compound & theory & shortest bond from adsorbate O to surface Ir [Å] & shortest bond from adsorbate C to surface Ir [Å] & longest O-C bond length within the adsorbate [Å] & longest C-C bond length within the adsorbate [Å] & longest C-F bond length within the adsorbate [Å] \\
\hline
CF3C(O)CCO/Ir(211) & rev-vdW-DF2 & 2.10 & 2.01 & 1.27 & 1.53 & 1.35 \\